First-principles data

DFT-LDA gives a Cu substitutional on Cd in Mg2CdZnO4 (R3m) (1 of 4 replaced) (remark: doubtful) a calculated largest gap near EF of 0.494 eV.